Calculations on the etch step (*Si)2(*SiH)SiF + HF(g) + H2O(g) → (*Si)2SiF2 + *SiH2 + H2O(g) (HF breaking the Si-Si dimer bond, with H2O as the proton's relay; doped with As; As in place of a subsurface Si, two bonds from the site) on silicon (100) surface in the 2×1 reconstruction with one hydrogen atom at each end of every dimer (simulation box with 1.18 nm² in-plane area) with r²SCAN+rVV10 (remark: a state is metallic, and so sensitive to the k-mesh; its k-points omit Γ, so the gap may be too wide) yield a computed gap of the thin slab with its surface states (before the step) of 0.00 eV.